Simulation summary

Q: What does DFT-r2SCAN give for RbLi2(IO3)3 (P21/c)?
A: The mean Bader basin volume (Rb) is 26.1 Å³, the mean Bader basin volume (Li) is 3.1 Å³, the mean Bader basin volume (I) is 17.5 Å³ and the mean Bader basin volume (O) is 17.5 Å³.

Q: What does DFT-r2SCAN give for Pd8MnGe2 (Cm)?
A: The mean Bader basin volume (Mn) is 11.6 Å³, the mean Bader basin volume (Pd) is 16.4 Å³ and the mean Bader basin volume (Ge) is 12.7 Å³.